[r2SCAN+rVV10] Sc₂Te₃ (scandium(III) telluride) in Fddd, (001) surface plane: surface energy γ = 0.50 J m-2
[r²SCAN] Mn₂As (dimanganese arsenide) in P4/nmm, (001) surface plane: surface energy γ = 0.76 J m-2
[r²SCAN] NiAs-type cobalt arsenide, (21-30) surface plane: surface energy γ = 1.30 J m-2
[r²SCAN] Ag₂CdSiS₄ in Pc, (101) surface plane: surface energy γ = 0.41 J m-2